DFT results

r2SCAN+rVV10 run on C18H16BrN in P-1 finished: electron density-of-states effective mass = 2.4 m₀, Nc at 300 K = 9.4e+19 cm⁻³, gap to the next-higher conduction band = 0.08 eV, hole effective mass = 47 m₀, density of states effective mass of holes = 15 m₀, Nv at 300 K = 1.4e+21 cm⁻³
r2SCAN meta-GGA run on CuRh2Te4 in #227 finished: bulk modulus K = 82 GPa
r2SCAN meta-GGA run on Hf2CrIn in #123 finished: Hf 5d orbital occupancy per atom = 3.0, centre of gravity of the occupied Hf 5d states with respect to the Fermi energy = -1.98 eV, Cr 3d orbital occupancy per atom = 5.2, centre of gravity of the occupied Cr 3d states with respect to the Fermi energy = -1.30 eV, In 5s orbital occupancy per atom = 1.0, centre of gravity of the occupied In 5s states with respect to the Fermi energy = -6.40 eV
r2SCAN meta-GGA run on YNiSn in #62 finished: mean imaginary part of the interband dielectric function from 800 to 2500 nm = 19
r2SCAN+U run on Mn2FeAlO6 in P1 finished: elastic tensor component C45 = -4.7 GPa, elastic tensor component C46 = -5.0 GPa, elastic tensor component C56 = 5.4 GPa
r2SCAN meta-GGA run on MgRu2Sn in #123 finished: maximum ρλ over the transport axes = 7.72 ×10⁻¹⁶ Ω m², spin polarization P of the electric current = -1 %
HSE06 hybrid DFT run on Tl2TiCl6 in Fm-3m finished: calculated smallest direct gap = 3.23 eV, bandgap calculated with spin–orbit coupling (SOC) = 2.97 eV, calculated smallest direct gap including spin–orbit coupling (SOC) = 3.22 eV
r2SCAN meta-GGA run on Mg2RuIrP2 in #72 finished: mean imaginary part of the interband dielectric function from 800 to 2500 nm = 18
r2SCAN meta-GGA run on HoRu2Ge2 in I4/mmm finished: Ge 4p orbital occupancy per atom = 2.8, centre of gravity of the occupied Ge 4p states with respect to the Fermi energy = -3.60 eV
r2SCAN meta-GGA run on Sr2Zr3O8 in #12 finished: Pugh's ratio B/G = 2.36, speed of sound (longitudinal) = 6.14 km s⁻¹, transverse elastic wave velocity vt = 3.20 km s⁻¹, mean sound velocity vm = 3.58 km s⁻¹, ΘD = 428 K, minimum lattice contribution to the thermal conductivity = 1.1 W m⁻¹ K⁻¹
r2SCAN meta-GGA run on LaCuPH in #129 finished: mean atomic volume = 15.9 Å³/atom
r2SCAN meta-GGA run on Ru2Rh3 in #12 finished: Ru 4d orbital occupancy per atom = 7.1, centre of gravity of the occupied Ru 4d states with respect to the Fermi energy = -3.10 eV, Rh 4d orbital occupancy per atom = 8.1, centre of gravity of the occupied Rh 4d states with respect to the Fermi energy = -3.28 eV
r2SCAN meta-GGA run on CaRhIn5 in #123 finished: Ca-3d N(EF) per eV per Ca atom = 0.33, Rh-4d N(EF) per eV per Rh atom = 0.37, In-5s N(EF) per eV per In atom = 0.046, In-5p N(EF) per eV per In atom = 0.26
r2SCAN meta-GGA run on MgCuSi in #129 finished: unsigned quadrupole coupling constant (QCC) of Cu = 1.69 MHz, position of the highest-frequency peak in the copper NQR spectrum = 0.847 MHz, Si-site Vzz = -1.35 ×10²¹ V/m², Si-site field-gradient asymmetry parameter = 0.00
r2SCAN+rVV10 run on Mg3BiSb in P21/m finished: E_above_hull = 31 meV atom⁻¹, E_coh per atom = 2.53 eV atom⁻¹, ρ_calc = 4.53 g/cm³, energy of formation including the spin-orbit interaction = -0.356 eV atom⁻¹
r2SCAN+rVV10 run on PdReCl6 in C2/m finished: average electron effective mass = 2.20 m₀
r2SCAN meta-GGA run on Fe2Co3Pt2 in #12 finished: calculated bandgap energy = 0.00 eV
r2SCAN meta-GGA run on YbZnIn in #194 finished: imaginary part of the interband dielectric function at 3 eV = 8.6, imaginary part of the interband dielectric function at 5 eV = 5.6
r2SCAN+rVV10 run on Tl4Ce3YS8 in #166 finished: Y-site Vzz = 1.82 ×10²¹ V/m², Y-site field-gradient asymmetry parameter = 0.00
r2SCAN+rVV10 run on KAcSnBr6 in #102 finished: E_above_hull = 108 meV atom⁻¹, E_coh per atom = 3.59 eV atom⁻¹, ρ_calc = 4.02 g/cm³, energy of formation including the spin-orbit interaction = -1.677 eV atom⁻¹
r2SCAN meta-GGA run on TlHg2InF8 in #2 finished: a-axis hole effective mass = 0.98 m₀, mh at 3° to [001] = 7.9 m₀
r2SCAN+rVV10 run on NpSnCl6 in #148 finished: formation energy = -1.81 eV atom⁻¹
r2SCAN meta-GGA run on Ag7Au2In2 in #12 finished: electronic DOS at the Fermi energy = 0.29 per eV per atom
r2SCAN meta-GGA run on IrAuZn2 in #123 finished: reflectivity for light of wavelength 450 nm = 49 %, reflectivity for light of wavelength 550 nm = 61 %, reflectivity for light of wavelength 633 nm = 64 %, reflectivity for light of wavelength 650 nm = 64 %
r2SCAN shifted to the HSE06 gap run on Sr2(CN2)F2 in #164 finished: refractive index for 589 nm light polarised normal to the c axis = 1.55, RI at 589 nm (along c) = 1.87
r2SCAN meta-GGA run on Sr2RhIrGa4 in #38 finished: reflectivity for light of wavelength 450 nm = 39 %, reflectivity for light of wavelength 550 nm = 56 %, reflectivity for light of wavelength 633 nm = 64 %, reflectivity for light of wavelength 650 nm = 65 %
r2SCAN meta-GGA run on YV2Ge2 in #139 finished: free-carrier plasma frequency = 2.90 eV, RMS Fermi velocity = 3.68 ×10⁵ m/s, ρ0λ product = 22.7 ×10⁻¹⁶ Ω m², minimum plasma energy ħω_p = 1.33 eV, maximum plasma energy ħω_p = 3.43 eV, product of bulk resistivity and mean free path (ρ0λ) along the optimal axis = 16.8 ×10⁻¹⁶ Ω m²
r2SCAN meta-GGA run on Zr2Pd2Zn in #127 finished: average Bader volume of Zr = 14.5 Å3, average Bader volume of Pd = 22.1 Å3, average Bader volume of Zn = 19.0 Å3
r2SCAN meta-GGA run on pyrochlore Sm2Ru2O7 finished: mean local plus induced spin moment per Ru atom = 1.85 μB
r2SCAN+U shifted to the HSE06 gap run on Li4FeW2SbO12 in #1 finished: direct absorption edge (α = 1 μm⁻¹) = 3.66 eV, calculated blueshift of the absorption onset from the bandgap = 0.33 eV, direct absorption edge (α = 10 μm⁻¹) = 4.14 eV, linear absorption coefficient (direct transitions, 589 nm) = 0.00 per μm, ideal solar cell efficiency for a 0.5 μm thick absorber with direct absorption only = 0.8 %
r2SCAN+rVV10 run on Y4Bi2TeSe in #10 finished: elastic tensor component C46 = 22.7 GPa
r2SCAN+rVV10 run on C11H11N3S2 in #2 finished: pressure derivative of the band gap = -101 meV/GPa, calculated band-gap deformation potential dE_g/d ln V = 1.21 eV, calculated slope of the minimum direct gap vs. ln(V/V0) = 1.22 eV, inverse volume compressibility = 11.9 GPa